Calculated properties

* InGaZnO4 in the R3m structure with 25% Zr occupancy of the Zn positions (dopant density 3.1×10²¹ cm⁻³), host crystal with unmixed Ga and Zn layers at its undoped r2SCAN lattice constants, regularly spaced neutral dopants, without spin-orbit effects: LAK on r²SCAN geometries (remark: not checked against measurements; the valence band edge is ill-defined) shift of the lowest VBM sublevel (doped − undoped) -2.403 eV, spectral weight of the lowest VBM-derived level 8 %, Ev(doped) − Ev(undoped) for the second-lowest sublevel of the split edge -1.172 eV, share of the valence-band-edge spectral weight in the second-lowest split level 18 %, shift on doping of the third-lowest level into which the valence band edge splits -1.087 eV, spectral weight of the third-lowest level into which the valence band edge splits 9 %
* zinc-blende SiC (3C, F-43m) with 3.7% Bi substitution on the C sublattice (1.8×10²¹ dopants/cm³), non-SOC calculation, ordered array of neutral impurities, host at its undoped r2SCAN lattice constants: HSE06 on r²SCAN geometries (remark: not checked against measurements; the valence band edge is ill-defined) shift of the lowest VBM sublevel (doped − undoped) -0.326 eV, spectral weight of the lowest VBM-derived level 67 %, Ev(doped) − Ev(undoped) for the second-lowest sublevel of the split edge 1.063 eV, share of the valence-band-edge spectral weight in the second-lowest split level 27 %
* cubic SiC (3C, F-43m) doped with 4.5×10²⁰ cm⁻³ Al (0.926% of the C sites), non-SOC calculation, ordered array of neutral impurities, host at its undoped r2SCAN lattice constants: LAK on r²SCAN geometries (remark: not checked against measurements) ΔE_VBM (doped − undoped, lowest sublevel, maj. spin) -0.072 eV, spectral weight of the lowest level of the split valence band edge (majority spin) 88 %, shift due to doping of the second-lowest majority-spin level arising from the splitting of the valence band maximum (VBM) 0.978 eV, majority-spin spectral weight carried by the second-lowest level arising from the splitting of the valence band maximum (VBM) 9 %
* 2H-MoS2 (P63/mmc) with N on 6.25% of the S sites (2.3×10²¹ cm⁻³), bulk layered crystal, periodic array of neutral dopants, at the undoped r2SCAN+rVV10 lattice, no spin-orbit coupling: LAK on r²SCAN+rVV10 geometries (remark: not checked against measurements; its carriers are neither clearly free nor bound; the valence band edge is ill-defined) shift of the lowest VBM sublevel (doped − undoped) -0.455 eV, spectral weight of the lowest VBM-derived level 48 %, Ev(doped) − Ev(undoped) for the second-lowest sublevel of the split edge 0.801 eV, share of the valence-band-edge spectral weight in the second-lowest split level 44 %
* ZnO (P63mc) with Y on 6.25% of the Zn sites (2.6×10²¹ cm⁻³), periodic array of neutral dopants, at the undoped r2SCAN lattice, no spin-orbit coupling: LAK on r²SCAN geometries (remark: not checked against measurements) shift of the lowest VBM sublevel (doped − undoped) -0.586 eV, spectral weight of the lowest VBM-derived level 9 %, Ev(doped) − Ev(undoped) for the second-lowest sublevel of the split edge 0.005 eV, share of the valence-band-edge spectral weight in the second-lowest split level 76 %
* P-doped 2H-MoSe2 (P63/mmc) with 2.08% of Se sites substituted (6.7×10²⁰ cm⁻³), bulk layered compound, periodic impurities in the neutral charge state, lattice vectors from r2SCAN+rVV10 before doping, SOC off: r²SCAN on r²SCAN+rVV10 geometries (remark: not checked against measurements) shift of the lowest VBM sublevel (doped − undoped) -0.470 eV, spectral weight of the lowest VBM-derived level 13 %, Ev(doped) − Ev(undoped) for the second-lowest sublevel of the split edge 0.123 eV, share of the valence-band-edge spectral weight in the second-lowest split level 86 %
* InGaZnO4 (R3m) with Nb on 25% of the Zn sites (3.1×10²¹ cm⁻³), crystal with Ga and Zn in separate layers, periodic array of neutral dopants, at the undoped r2SCAN lattice, no spin-orbit coupling: r2SCAN (remark: not checked against measurements; the valence band edge is ill-defined) ΔE_VBM (doped − undoped, lowest sublevel, maj. spin) -2.238 eV, spectral weight of the lowest level of the split valence band edge (majority spin) 8 %, shift due to doping of the second-lowest majority-spin level arising from the splitting of the valence band maximum (VBM) -1.090 eV, majority-spin spectral weight carried by the second-lowest level arising from the splitting of the valence band maximum (VBM) 18 %, shift on doping of the third-lowest level into which the valence band edge splits (majority spin) -0.910 eV, spectral weight of the third-lowest level into which the valence band edge splits (majority spin) 11 %
* nitrogen-doped 4H-SiC (P6_3mc) containing 1.3×10²¹ cm⁻³ of substitutional N_Si (2.78% of that sublattice), uncharged dopants in a regular array, each on a quasi-cubic site next to 4 carbon atoms, r2SCAN lattice as before doping, mirror-only site symmetry, SOC ignored: LAK on r²SCAN geometries (remark: not checked against measurements; another form is close in energy, and other methods may prefer it; the valence band edge is ill-defined) doping-induced valence-band-edge shift ΔEv for the lowest split component (minority spin) -0.330 eV, host VBM character of the lowest VBM-derived minority-spin level 17 %, energy of the second-lowest minority-spin VBM-derived level relative to the undoped VBM 0.007 eV, spectral weight of the second-lowest-energy component of the split valence band maximum in the minority-spin channel 48 %, shift on doping of the third-lowest level into which the valence band edge splits (minority spin) 0.640 eV, spectral weight of the third-lowest level into which the valence band edge splits (minority spin) 23 %
* InP (F-43m) with Si on 1.56% of the P sites (3.1×10²⁰ cm⁻³), periodic array of neutral dopants, at the undoped r2SCAN+rVV10 lattice, no spin-orbit coupling: r2SCAN (remark: not checked against measurements) shift of the lowest VBM sublevel (doped − undoped) -0.278 eV, spectral weight of the lowest VBM-derived level 16 %, Ev(doped) − Ev(undoped) for the second-lowest sublevel of the split edge 0.104 eV, share of the valence-band-edge spectral weight in the second-lowest split level 83 %
* β-Ga2O3:Se (C2/m) with [Se] = 1.6×10²¹ cm⁻³ (2.78% of the O sites), periodic array of neutral dopants, site beside 3 Ga (1 of them tetrahedral), at the undoped r2SCAN lattice, no spin-orbit coupling: TASK on r²SCAN geometries (remark: not checked against measurements) shift of the lowest VBM sublevel (doped − undoped) -0.136 eV, spectral weight of the lowest VBM-derived level 54 %, Ev(doped) − Ev(undoped) for the second-lowest sublevel of the split edge -0.084 eV, share of the valence-band-edge spectral weight in the second-lowest split level 17 %, shift on doping of the third-lowest level into which the valence band edge splits 0.857 eV, spectral weight of the third-lowest level into which the valence band edge splits 15 %
* P63mc 4H-SiC with 0.781% substitution of C by Ge (3.8×10²⁰ cm⁻³), neutral dopant in a periodic supercell, quasi-cubic site with 4 Si neighbors, undoped r2SCAN lattice parameters, 3m site symmetry, without SOC: LAK on r²SCAN geometries (remark: not checked against measurements; another form is close in energy, and other methods may prefer it; the valence band edge is ill-defined) shift of the lowest VBM sublevel (doped − undoped) -0.068 eV, spectral weight of the lowest VBM-derived level 76 %, Ev(doped) − Ev(undoped) for the second-lowest sublevel of the split edge 0.447 eV, share of the valence-band-edge spectral weight in the second-lowest split level 19 %
* In2O3:Tl (Ia-3, [Tl] = 9.5×10²⁰ cm⁻³, 3.12% of In sites), charge-neutral periodic doping, site bonded to 6 oxygen atoms, cell fixed to the undoped r2SCAN lattice, dopant site symmetry 2, no spin-orbit interaction: r2SCAN (remark: not checked against measurements; another form is close in energy, and other methods may prefer it) shift of the lowest VBM sublevel (doped − undoped) -0.001 eV, spectral weight of the lowest VBM-derived level 72 %, Ev(doped) − Ev(undoped) for the second-lowest sublevel of the split edge 0.063 eV, share of the valence-band-edge spectral weight in the second-lowest split level 23 %